1. Ge, defect pair of interstitial hydrogen and carbon at a substitutional site, at the measured lattice, charge 0, spin 1/2, about C3v symmetry, nucleus: Ge with 4 Ge at 2.44 to 2.45 Å, 7.74 Å from the atom with the most spin, mean of 3 alike: HSE (remark: the isotropic part lacks core polarization) smallest-magnitude principal value of the ⁷³Ge hyperfine tensor -3.33 MHz, ⁷³Ge hyperfine principal value A2 (ordered by magnitude) -3.46 MHz, ⁷³Ge principal hyperfine coupling constant (largest in magnitude) -4.60 MHz